- Mg1 O2 Zn1 in P3m1, pressurized to 2.5 GPa: DFT (PBEsol) low-frequency dielectric constant 7.4
- N2 Sc1 Y1 in P4/mmm, ε = +2% along [110], all other strain components zero: HSE06 hybrid DFT calculated band-gap energy 0.96 eV
- antifluorite Be2C, ε = -2.25% along [111], all other strain components zero: DFT (PBE) electron effective mass 0.30 m0
- rock-salt YSe in Fm-3m: DFT (PBEsol) D_calc 6.048 g/cm^3, average nearest-neighbor distance ⟨dNN⟩ 2.846 Å, a 5.691 Å, mean distance between the selenium site and the 6 closest atoms 2.846 Å [measured: a = 5.711 Å (NaCl type, 298 K)]
- As, two-dimensional crystal, -2% in-plane biaxial strain: PBE+D3 E_vac − E_VBM 4.04 eV
- Hf1 Nb1 O8 Ti1 Zr1 in I-4, (001) plane strained biaxially by +1.2%: SevenNet-l3i5 (machine-learned potential) cell volume per atom 11.5 Å³/atom
- Ni2STe in R3m, -2.4% biaxial strain in the (0001) plane: DFT-LDA density of electronic states g(E) within roughly 0.2 eV on either side of the Fermi level 0.550 states/eV per atom, average vF 5.451 10⁵ m/s, strain energy 11.36 meV atom⁻¹, average of the two in-plane principal stresses (tension taken as positive) -4.526 GPa
- Cu1 O3 Si1 in Imm2: DFT (PBEsol) formation enthalpy -1.76 eV per atom